Calculated properties

compound & case & functional & result \\
\hline
α-cristobalite SiO2(101) with 4.9 single silanols per nm² & reaction O-SiH(NMe2)2* + OH → O-Si(NMe2)2(OH)* + H (ligand's substitution by a radical; following O-H* + SiH(NMe2)3 → O-SiH(NMe2)2* + HNMe2; the grafted Si is bonded to one O of the surface), 1.63 nm² cell & r2SCAN+rVV10 & Si-O distance at the transition state (a bond that the reaction forms) 1.64 Å; Si-H distance at the transition state (a bond that the reaction breaks) 1.97 Å; lower bound on the transition state's imaginary frequency 149 cm-1 \\
Si(100)(2×1)-H, one H atop each dimer atom & etch step (*Si)2(*SiH)Si(OH) + H2O(g) + H2O(g) → (*Si)2Si(OH)2 + *SiH2 + H2O(g) (H2O breaking the Si-Si dimer bond, with a second H2O as the proton's relay), surface area of 1.18 nm² per cell & r2SCAN+rVV10 & Si-O distance at the transition state (a bond that the reaction forms) 1.78 Å; O-H distance at the transition state (a bond that the reaction forms) 1.34 Å; Si-H distance at the transition state (a bond that the reaction forms) 2.28 Å; O-H distance at the transition state (a bond that the reaction breaks, shorter of two) 1.00 Å; O-H distance at the transition state (a bond that the reaction breaks, longer of two) 1.10 Å; Si-Si distance at the transition state (a bond that the reaction breaks) 3.61 Å \\